Calculated properties

compound; symmetry; functional; remark; net magnetization [μB per atom]
Mo9O26; P2/c; r²SCAN+U; the magnetic order is undecided; 0.00
Pr2Co3OsSi4; P-4m2; r2SCAN; "4f moments left out; the magnetic order is undecided"; 0.00
trigonal Ba3Si6O12N2; P-3, #147; r2SCAN; -; 0.00
tetragonal ThFeSi3 (thorium iron silicide); I4mm, #107; r2SCAN; -; 0.00
tetragonal W2Al intermetallic; I4/mmm, #139; r2SCAN; -; 0.00
trigonal BaInSb (barium indium antimonide); P3m1, #156; r²SCAN+rVV10; -; 0.00
In2AlAs3; Cc; r2SCAN; -; 0.00
monoclinic P2TeS2; C2/m, #12; r²SCAN+rVV10; -; 0.00